AFQMC predicts that AsCl2Br (P1) has a cohesive energy of 2.447 eV atom⁻¹.
AFQMC gives H5NBr2 (Imm2) a cohesive energy of 2.928 eV atom⁻¹.
AFQMC gives MgSrS4 (I222) a cohesive energy of 3.850 eV atom⁻¹.
AFQMC predicts that AlCuTe2 (P-4m2) has a cohesive energy of 3.447 eV atom⁻¹.
AFQMC predicts that NaH (P63/mmc) has a cohesive energy of 1.975 eV atom⁻¹. Experiment gives NaH (Fm-3m) a cohesive energy of 1.98 eV per atom.
AFQMC gives Li4OCl2 (I4/mmm) a cohesive energy of 3.788 eV atom⁻¹.
AFQMC predicts that AlSb (F-43m) has a cohesive energy of 3.481 eV atom⁻¹. In the lab, it shows a cohesive energy of 165 kcal/mol (zincblende).
AFQMC gives AgCuN2C2O2 (C2/m) a cohesive energy of 4.177 eV atom⁻¹.